Simulation summary

hydroxylated α-cristobalite SiO2(101) (single silanols, 4.9 OH/nm²), band of the O-H stretch of weakly hydrogen-bonded OH bonded to Si (one mode per cell) at the reacting site after the step O-HfCl3* + H2Se → O-HfCl2(SeH)* + HCl (earlier: HfCl4 binds at O-H and loses Cl as HCl), simulation cell of 1.6 nm² | HSE06-D3(BJ) (remark: the product may have lower forms) | ⟨d⟩ of the stretching bonds: 0.974 Å